First-principles data

[r2SCAN] Pt at the coincidence interface of Cu(111) with N-terminated TiN(111), substituting on the most compressed Cu site, one solute atom per 0.66 nm², matched at 4:3 surface cells, rotated by 30°, TiN strained by -2.4% and -2.4% (remark: not checked against measurements; an idealized interface, with no sites tried inside the TiN): energy change on moving the solute from a substitutional site in bulk Cu to the segregation site = 0.66 eV
[LAK] La1 Ni1 Sn2 (Cmcm), r²SCAN meta-GGA geometry, axes labelled b, c, a from longest to shortest: specific Sharvin conductance, (001) plane = 0.457 ×10¹⁵ S/m², specific Sharvin conductance, (100) plane = 0.432 ×10¹⁵ S/m², specific Sharvin conductance, (010) plane = 0.342 ×10¹⁵ S/m², specific Sharvin conductance, (110) plane = 0.431 ×10¹⁵ S/m², specific Sharvin conductance, (101) plane = 0.441 ×10¹⁵ S/m², specific Sharvin conductance, (011) plane = 0.455 ×10¹⁵ S/m²
[rev-vdW-DF2] the reaction IrCl(CO)3* + AlI3* → Ir(CO)3* + AlClI3* on Al/Ir-terminated IrAl(110) (remark: this method puts whole depositions too far uphill; a bond is so stretched that an adsorbate may be little more than its pieces): ΔE_rxn (species adsorbed separately) = -0.84 eV
[HSE06 on r2SCAN geometries] amorphous Ga-Zn oxide (Ga:Zn = 1:5), Zn atom (bonded to 4 O; 3.41 Å from the defect) at interstitial H (charge -1; as a hydroxyl; nearest metals Zn at 2.4 Å, Zn at 2.4 Å, Zn at 2.6 Å, Zn at 2.6 Å and Zn at 3.3 Å) (remark: such values missed their lab check; a learned potential made the glass; it may ionize in a larger cell; metals trap two of the electrons, and in HSE06 such forms are almost never as stable as charge +1; includes a lasting rearrangement of the glass): C_Q (e²qQ/h) of ⁶⁷Zn = 30.3 MHz
[LAK on r2SCAN geometries] amorphous indium zinc oxide with an atomic In:Zn ratio of 1:1, In atom (neighbours O at 2.05, 2.07, 2.11 and 2.20 Å; H at 2.07 Å; nearest metal Zn at 3.05 Å; 2.07 Å from the defect) at interstitial H (charge 0; as H on metal; nearest metals Zn at 1.7 Å, In at 2.1 Å, In at 2.4 Å, In at 3.0 Å and In at 3.3 Å) (remark: a learned potential made the glass; the structure isn't a minimum in HSE06; this form is never the stable one in HSE06): s-like net spin within the atom's PAW radius = -0.004 electrons, p-orbital spin population in the atom's PAW sphere = 0.001 electrons, d component of the site-projected spin magnetisation (PAW sphere) = 0.009 electrons
[LAK ΔSCF on r2SCAN geometries] amorphous InGaZnO4, defect-free, quenched sample 8 (remark: such values missed their lab check; a learned potential made the glass): shift in the average binding-energy separation (O 1s minus In 3d) with respect to crystalline In2O3 = 0.16 eV, change in mean [BE(O 1s) − BE(Ga 2p)] vs. crystalline β-Ga2O3 = -0.18 eV, shift in the average binding-energy separation (O 1s minus Zn 2p) with respect to crystalline ZnO = -0.23 eV
[ωB97M-V//r2SCAN+rVV10] fluorinated rutile TiO2(110), with 5.2 terminal F and 5.2 bridging F per nm², etch step *TiF2 + HCl(g) → *TiF2-Cl + H (on 1 O) (HCl splitting its H-Cl bond), at a site where one Ti atom starts bonded to O at 1.86, O at 1.90, O at 1.90, O at 2.02, F at 1.97, F at 1.97 Å, 1.15 nm² cell (remark: not checked against measurements; sensitive to the slab's thickness; the surface is metastable, as it has a lower form): adsorption energy of the reactant in the initial state, negative when bound = -0.21 eV
[r2SCAN+rVV10//rev-vdW-DF2] conversion of adsorbed cyclo[CCHCHCHCH] into adsorbed CHCHCHCCH on the Si-terminated (011) face of IrSi (axis order b < a < c) (remark: not checked against measurements): ΔE_rxn (species adsorbed separately) = 0.17 eV